DFT results

(010)-oriented MoTa surface (#65), 9.2-Å-thick slab by PET-OMAD-S (machine-learned potential) => surface energy 2.74 J/m^2
(001)-oriented Au2Nb3 surface (#139), 15.1-Å-thick slab by GGA-PBEsol => surface energy 1.76 J/m^2
stishovite (SiO2) (P42/mnm), (100) surface, 12.6 Å film by SevenNet-0 (machine-learned potential) => surface energy 1.05 J/m^2; vs measured: SiO2 (phase not stated): mean surface energy 0.287 J/m² (surface free energy in vacuo)
PtS (P42/mmc), (101) surface, 9.0 Å film by PET-OMat-S (machine-learned potential) => surface energy 0.81 J/m^2
Mn2ZnAl (P4/mmm), (110) surface, 5.8 Å film by revPBE (remark: doubtful: it includes the strain energy of another functional's geometry) => surface energy 1.81 J/m^2
NbP2 (C2/m), (100) surface, 15.4 Å film by rev-vdW-DF2 => surface energy 2.47 J/m^2
(010)-oriented Nb2CrCN2 surface (#44), 8.6-Å-thick slab by GGA-PBEsol => surface energy 1.36 J/m^2
(110)-oriented ZnPtZr2 surface (#99), 4.7-Å-thick slab by GGA-PBE (remark: doubtful: it includes the strain energy of another functional's geometry) => surface energy 1.33 J/m^2
(110)-oriented YScN2 surface (#123), 7.0-Å-thick slab by GGA-PBE (remark: doubtful: it includes the strain energy of another functional's geometry) => surface energy 0.92 J/m^2
(100)-oriented ordered Zr0.5Ti0.5O2 surface (#5), 4.9-Å-thick slab by GGA-PBE (remark: doubtful: it includes the strain energy of another functional's geometry) => surface energy 0.65 J/m^2
(010)-oriented PtTiSi2 surface (#26), 18.7-Å-thick slab by LDA (remark: doubtful: it includes the strain energy of another functional's geometry) => surface energy 1.68 J/m^2
(100)-oriented AlAgCo4Ti2 surface (#65), 9.1-Å-thick slab by PET-OMat-S (machine-learned potential) => surface energy 2.09 J/m^2